DFT results

PBEsol+DMFT gives Pd2Co3In3 (P-62m) a maximum dynamically screened moment of a d shell in the paramagnetic state of 1.332 Bohr magnetons, a largest unscreened (instantaneous) d-shell local moment of 1.745 Bohr magnetons and a mass enhancement m*/m of 4.736.

PBEsol+DMFT gives TaW2MoAs4 (Pmm2, No. 25) (with the lattice vectors of TaW2MoP4) a maximum dynamically screened moment of a d shell in the paramagnetic state of 0.086 Bohr magnetons, a largest unscreened (instantaneous) d-shell local moment of 1.737 Bohr magnetons and a mass enhancement m*/m of 1.034.

PBEsol+DMFT gives Mg5TiAl2 (C222, No. 21) a maximum dynamically screened moment of a d shell in the paramagnetic state of 0.839 Bohr magnetons, a largest unscreened (instantaneous) d-shell local moment of 1.927 Bohr magnetons and a mass enhancement m*/m of 1.396.

PBEsol+DMFT gives iron monoboride (FeB) (Pnma, No. 62) (with the lattice vectors of VB) a maximum dynamically screened moment of a d shell in the paramagnetic state of 1.153 Bohr magnetons, a largest unscreened (instantaneous) d-shell local moment of 2.046 Bohr magnetons and a mass enhancement m*/m of 2.659.